Calculations on Mo substituting for Nb in TaNbC2 in P-6m2 (1 in 8) with PBEsol yield a substitutional energy of 1.05 eV.
Calculations on In substituting for Sn in AgSn2 in Fm-3m (1 in 16) with rev-vdW-DF2 (remark: doubtful) yield an average DOS within approximately ±0.4 eV of the Fermi level of 0.478 states/eV per atom.